DFT results

Within DFT (PBEsol), grain boundary diffusion of Ag along the Σ5 (210)[001] symmetric tilt grain boundary in fcc Rh (remark: the same calculation in r2SCAN missed its lab check) is found to have an activation energy including any defect formation (along [001]) of 2.71 eV, an activation energy including any defect formation (along [1-20]) of 2.91 eV, an activation energy in the easiest direction minus the bulk's of -1.11 eV and an activation energy in the easiest direction minus the bulk's, plus the segregation energy of -1.90 eV. Within r2SCAN + T-matrix and Boltzmann transport, the point defect Mn_{Ga} in ZnInGaO4 (R3m) (ordered structure, neutral charge state, 4 unpaired electrons, defect concentration 1×10²⁰ cm⁻³) (remark: this method missed its lab check; leaves out scattering by the defect's spin or reorientation; the real, disordered material conducts heat much less well) is found to have a mean phonon-defect scattering rate from the force-constant change alone (0.5 THz) of 0.0029 ns⁻¹, a mean phonon-defect scattering rate from the force-constant change alone (1 THz) of 0.041 ns⁻¹, a mean phonon-defect scattering rate from the force-constant change alone (1.5 THz) of 0.22 ns⁻¹, a mean phonon-defect scattering rate from the force-constant change alone (2 THz) of 0.86 ns⁻¹, a mean phonon-defect scattering rate from the force-constant change alone (3 THz) of 16 ns⁻¹ and a mean phonon-defect scattering rate from the force-constant change alone (4 THz) of 11 ns⁻¹. Cd diffusion via vacancies in NbSi2 (P6222) (on the Si sublattice, in a pair with one Si vacancy) was studied in DFT (r2SCAN) (remark: not checked against measurements; activation energies built on it missed their lab check), where its migration barrier (along [001]) equals 0.97 eV, its upper bound on the migration barrier (in all three dimensions) equals 1.02 eV and its top of the highest hop in which the guest moves (above the lowest guest-vacancy pair) equals 0.53 eV. Within PBEsol on HSE06 geometries, P on Ge's site next to interstitial O in zinc-blende SiGe (F-43m) (an ordered alloy, charge 0, spin 1/2, about Cs symmetry, nucleus: Si with 4 Ge at 2.40 to 2.41 Å, 5.99 Å from the atom with the most spin, mean of 2 alike) (remark: this charge is never the stable one; probably depends on the cell's size; sensitive to the k-mesh; the isotropic part lacks core polarization) is found to have an isotropic ²⁹Si hyperfine coupling a of -15.9 MHz and an axial ²⁹Si hyperfine coupling b (A∥ = a + 2b) of -0.68 MHz. The ligand transfer F* + SiCl3(CH3) → Cl* + SiFCl2(CH3), which hands Cl to a top Zn atom (originally bonded to 5 F) on ZnF2(110) slab (surface area of 1.65 nm² per cell) was studied in r2SCAN+rVV10, where its Bader charge of the reacting Zn atom at the transition state equals 1.48 e, its Bader charge of the reacting F atom at the transition state equals -0.83 e, its Bader charge of the reacting Si atom at the transition state equals 2.96 e and its Bader charge of the reacting Cl atom at the transition state equals -0.69 e. hexafluorobutadiene adsorbed on bare Ta(110) (coverage 0.81 per nm², intact) was studied in r2SCAN+rVV10 (remark: this method missed its lab check; at best metastable, as a reacted form is lower in r2SCAN+rVV10), where its adsorption energy (negative if bound) equals -0.55 eV. Within optB86b-vdW on r2SCAN geometries, Mn on B's site in HfB2 (P6/mmm) (remark: not checked against measurements; may not be converged with the cell's size) is found to have a solution energy (against bulk Mn and bulk B) of 4.98 eV. A freestanding 1.16 nm (111) film of TaC (Fm-3m) (atomic layers: 9, termination: Ta on both faces) was studied in PBEsol on rescaled r2SCAN geometries (remark: not checked against measurements), where its excess energy over the bulk crystal (0 K, surplus atoms referred to Ta metal) equals 0.253 eV/atom and its excess energy per nominal surface area (0 K, surplus atoms referred to Ta metal) equals 2.14 J/m². Within PBEsol on HSE06 geometries, the O_{As}–Si_{Ga} center in GaAs (charge +1, spin 1/2, about C1 symmetry, nucleus: Ga with 3 As at 2.40 to 2.42 Å, 4.14 Å from the atom with the most spin) (remark: this charge is never the stable one) is found to have a net spin on the atom (in its Voronoi cell) of 0.092 electrons. Within PBE0-D3(BJ)/SMD//B3LYP-D4 with 12 explicit outer waters, [Sc(C2H5NO2)(OH)(H2O)4]²⁺ + C2H4NO2⁻ = [Sc(C2H4NO2)2(H2O)3]⁺ + 2 H2O (aqueous) (ligand, in any protonation state: glycinate) (remark: the same calculation in ωB97M-V/SMD missed its lab check; the method's mean absolute error on like measurements is 3.3 log units) is found to have a log10 of the binding constant at 25 °C of 7.2. Within ωB97X-D3(BJ), the gas-phase proton-transfer reaction SnClF + HF → SnF2 + HCl is found to have a reaction entropy at 298 K and 1 bar of -4.1 J/(mol K) and a zero-point contribution to the reaction enthalpy of -4.9 kJ/mol. V_O near the interface of orthorhombic Hf0.5Zr0.5O2 with its (100) face on amorphous Al2O3 (in orthorhombic Hf0.5Zr0.5O2, 5.8 Å from interface 2, at a mixed 2Hf/1Zr coordinated site) was studied in hybrid DFT (HSE06) (remark: one site in one model; shallow levels aren't counted), where its stable charge with the Fermi level at the VBM of orthorhombic Hf0.5Zr0.5O2 equals 2 e and its stable charge with the Fermi level at the CBM of orthorhombic Hf0.5Zr0.5O2 equals 0.00 e. Within HSE06 on r2SCAN geometries, an In atom (bonded to 5 O; to 6 O without the defect; 3.68 Å from the defect) at interstitial H (charge -1; as a hydroxyl; nearest metals Ga at 2.1 Å, Ga at 2.3 Å, In at 2.4 Å, Zn at 2.7 Å and Zn at 3.2 Å) in amorphous In-Ga-Zn oxide (In:Ga:Zn = 2:3:1) (remark: such values missed their lab check, which had only other elements; a learned potential made the glass; the structure isn't a minimum in HSE06; metals trap two of the electrons, and in HSE06 such forms are almost never as stable as charge +1; the sign means little, as η is near 1) is found to have a quadrupole coupling C_Q of ¹¹⁵In of 280 MHz. an O vacancy with added 2 H near the interface of orthorhombic Hf0.5Zr0.5O2(100) on amorphous SiO2 (3.0 Å into the orthorhombic Hf0.5Zr0.5O2 from interface 1) was studied in DFT (r2SCAN) (remark: one site in one model; the passivant doesn't stay bonded at the defect; its depth differs with its charge; this method missed its lab check), where its O-H bond length (charge state +4) equals 0.970 Å, its harmonic O-H stretch wavenumber (charge state +4) equals 3623 cm-1, its anharmonic O-H stretch wavenumber (charge state +4) equals 3406 cm-1, its harmonic O-D stretch wavenumber (charge state +4) equals 2638 cm-1 and its anharmonic O-D stretch wavenumber (charge state +4) equals 2523 cm-1. adsorbed MoOCl3 on Mo(110) with preadsorbed Si at 10.7 atoms/nm² (in-plane cell area 1.12 nm²) was studied in r2SCAN+rVV10//rev-vdW-DF2 (remark: the same calculation in rev-vdW-DF2 missed its lab check on clean surfaces; the surface itself rearranges), where its adsorption energy (negative if bound) equals -2.81 eV. Within r2SCAN on HSE06 geometries, the point defect Cr_{C} in diamond (C) (charge 0, spin 1, about Td symmetry, nucleus: C with 4 C at 1.54 to 1.55 Å, 4.38 Å from the atom with the most spin, mean of 12 alike) is found to have a net spin on the atom (in its Voronoi cell) of 0.000 electrons. The Mg_{Al}–Y_{Al} center in AlN (charge 0, spin 1/2, about Cs symmetry, nucleus: Y with 5 N at 2.14 to 2.81 Å, part of the defect, 2.17 Å from the atom with the most spin) was studied in hybrid DFT (HSE06) (remark: the isotropic part lacks core polarization), where its isotropic ⁸⁹Y hyperfine coupling a equals -23.5 MHz and its axial ⁸⁹Y hyperfine coupling b (A∥ = a + 2b) equals -13.2 MHz. Within RPBE on rescaled r2SCAN geometries, a suspended 0.87 nm diameter [2-1-10]-oriented nanowire of Pd2Si (P-62m) (27 atoms per unit cell, composition Pd18Si9, T = 300 K, transport along the wire axis) (remark: not checked against measurements; partly reconstructed from the ideal cut; very sensitive to the Fermi level) is found to have a ballistic conductance (Fermi level shifted by -0.2 eV) of 2.62 G₀, a ballistic conductance (Fermi level shifted by -0.1 eV) of 1.64 G₀, a ballistic conductance (Fermi level shifted by +0.1 eV) of 5.10 G₀ and a ballistic conductance (Fermi level shifted by +0.2 eV) of 3.04 G₀. Within r2SCAN-D4//rev-vdW-DF2, solid Gd(C10H10F7O2)3(bipy) (C10H10F7O2 has SMILES CC(C)(C)C(=O)C=C([O-])C(F)(F)C(F)(F)C(F)(F)F) (molecular crystal, space group P21/c, 4 formula units per primitive cell, hypothetical packing copied from the Dy analogue) (remark: the same calculation in rev-vdW-DF2 missed its lab check on differences between like compounds) is found to have a static sublimation energy (no vibrations) of 177.7 kJ/mol, a sublimation enthalpy at 298 K (estimated as the static energy minus 2RT) of 172.7 kJ/mol and a D4 dispersion part of the static sublimation energy of 118.6 kJ/mol. Within DFT (r2SCAN), an O atom (bonded to 3 In and 1 Zn; 2.80 Å from the defect) at an O vacancy holding two H (charge 0; as two H on metals; the missing O was bonded to 2 In and 1 Ga; nearest metals In at 1.8 Å, In at 2.1 Å, Ga at 2.9 Å, In at 3.2 Å and In at 3.5 Å) in non-crystalline In–Ga–Zn oxide with [In]:[Ga]:[Zn] = 10:1:1 (remark: such values missed their lab check; a learned potential made the glass) is found to have a quadrupole coupling C_Q of ¹⁷O of 3.70 MHz and a field-gradient asymmetry η of 0.27. A Si atom (bonded to 3 C at 1.84 to 1.88 Å; 2.1 Å from the defect's centre; 1.7 Å into the 4H-SiC from the interface) at a C vacancy (charge +2; 3.7 Å into the 4H-SiC from the interface) in a stack of SiO2 on a 4H-SiC(1-100) substrate was studied in hybrid DFT (HSE06) (remark: one small model of the interface), where its intrinsic-atomic-orbital (IAO) charge of Si (ground state) equals 0.96 e. An O atom (bonded to 2 In and 1 Ga at 1.87 to 2.10 Å) (the lower in coupling of 2 such) in a-InGaO (In:Ga = 2:1) (sample 6, generated by quenching, no defect introduced) was studied in LAK on r2SCAN geometries (remark: such values missed their lab check; a learned potential made the glass), where its quadrupole coupling C_Q of ¹⁷O equals 4.22 MHz. The Li_{Ga}–S_{N} center in GaN (charge +1, spin 1, about Cs symmetry, nucleus: Ga with 3 N at 1.91 to 1.93 Å and 1 S at 2.29 Å, 4.87 Å from the atom with the most spin) was studied in PBEsol on HSE06 geometries (remark: the isotropic part lacks core polarization), where its isotropic ⁶⁹Ga hyperfine coupling a equals -7.75 MHz and its axial ⁶⁹Ga hyperfine coupling b (A∥ = a + 2b) equals 1.22 MHz. A Si atom (in C8H22N2Si; bonded to H and 2 N, and to 2 Ru of the surface) of reacted SiH2(NHtBu)2 (turned into C8H23N2Si (with H from the slab, on Ru)) on H_fcc/Ru(0001) at θ_H = 1 (adsorption density 0.63 nm⁻²) was studied in RPBE ΔSCF on r2SCAN+rVV10 geometries (remark: not checked against measurements; other products may be lower), where its core-level Si 2p3/2 binding-energy shift (relative to Si bonded to 2 H and 2 N in gaseous SiH2(NHtBu)2, after adding the adsorbate-free surface's work function) equals -0.12 eV.